1. AuCu5Sn6 (space group P-31m): HSE (remark: doubtful: it includes the strain energy of another functional's geometry) formation enthalpy -0.03 eV atom⁻¹